[r²SCAN] GaPd4Ba2Ge3 (space group #115): Ba-site Vzz = 2.25 ×10²¹ V/m², barium electric field gradient (EFG) asymmetry parameter = 0.45, Ba quadrupolar coupling constant CQ (absolute value) = 12.8 MHz, highest-frequency Ba NQR line = 6.62 MHz, Ga-site Vzz = -0.76 ×10²¹ V/m², gallium electric field gradient (EFG) asymmetry parameter = 0.00